Calculated properties

We ran rev-vdW-DF2 on the band of the O-H stretch of weakly hydrogen-bonded OH bonded to Si (the higher in wavenumber of 2 such; one mode per cell) at the reacting site after the step O-H* + MoCl5 → O-MoCl4* + HCl on Q³ α-cristobalite SiO2(101) surface (4.9 SiOH nm⁻²) (1.6 nm² supercell) (remark: not checked against measurements; the product may have lower forms) and found that its infrared band strength per cell for out-of-plane polarisation is 5.0 km/mol.